amorphous phase of InGaZnO$_4$, one Ar atom, at one cell's bottleneck, in a ring of 1 Ga, 2 In, 2 Zn and 5 O atoms, centred 1.79 Å from the nearest atom of the undisturbed glass, closest contact Ar to In 2.54 Å, at the transition state
functional: r2SCAN+rVV10
remark: a learned potential made the glass; bonds of the glass change; one of the path's saddles is unconfirmed, so the barrier may be too low; a lower path may be missing
QTAIM charge of Ar: -0.02 e
largest shift in position of a host atom: 1.65 Å
strain energy of the glass network: 2.66 eV

amorphous Na2Si2O5, one Ar atom, at one cell's bottleneck, in a ring of 4 Na, 3 Si and 7 O atoms, centred 0.98 Å from the nearest atom of the undisturbed glass, closest contact Ar to O 2.71 Å, at the transition state
functional: r2SCAN+rVV10
remark: a learned potential made the glass; bonds of the glass change
QTAIM charge of Ar: -0.03 e
largest shift in position of a host atom: 2.49 Å
strain energy of the glass network: 1.35 eV
strain energy remaining after removal of the gas: 0.36 eV

additional Ar atom in a-Ti$_{35}$Al$_{15}$N$_{50}$, in one cell, at the most stable site, with nearby atoms Ti 2.44, Al 2.70, N 2.70, N 2.76, Ti 2.89, Ti 3.03 Å away
functional: r2SCAN
remark: a most stable site has a host atom moved to another place, and a lower one may have been missed; a learned potential made the glass
QTAIM charge on Ar: -0.12 e
approximate partial atomic volume of argon: 6.8 Å3
change in supercell magnetic moment upon Ar insertion: 0.18 Bohr magnetons
maximum atomic displacement in the host (occurring for N): 3.01 Å